hafnium zirconium nitride (HfZrN₃) (C2/m, No. 12)
functional: PBEsol, fully quasi-harmonic
fully quasi-harmonic average linear thermal expansivity at 300 K using the PBEsol functional: 7.6 10⁻⁶/K

Rh-Cd compound RhCd (Pm3̄m, No. 221)
functional: PBEsol, fully quasi-harmonic
fully quasi-harmonic average linear thermal expansivity at 300 K using the PBEsol functional: 13.1 10⁻⁶/K

NaRh2GaP (I4mm)
functional: PBEsol, fully quasi-harmonic
fully quasi-harmonic average linear thermal expansivity at 300 K using the PBEsol functional: 11.5 10⁻⁶/K

NaRbSiF₆ (F4̄3m, No. 216)
functional: PBEsol, fully quasi-harmonic
fully quasi-harmonic average linear thermal expansivity at 300 K using the PBEsol functional: 45.2 10⁻⁶/K

SrLiSF (P4/nmm, No. 129)
functional: DFT (PBEsol)
fully quasi-harmonic average linear thermal expansivity at 300 K using the PBEsol functional: 20.8 10⁻⁶/K
PBEsol percentage of the other modes' thermal expansion cancelled at 300 K by phonons that stiffen on expansion: 0.0 %

actinium copper technetium oxide (AcCu₃Tc₄O₁₂) (Im3̄, No. 204)
functional: PBEsol, fully quasi-harmonic
fully quasi-harmonic average linear thermal expansivity at 300 K using the PBEsol functional: 8.1 10⁻⁶/K

beryllium technetium nitride (Be₂TcN₃) (P6₃/mmc, No. 194)
functional: DFT (PBEsol)
fully quasi-harmonic average linear thermal expansivity at 300 K using the PBEsol functional: 4.4 10⁻⁶/K
PBEsol percentage of the other modes' thermal expansion cancelled at 300 K by phonons that stiffen on expansion: 0.0 %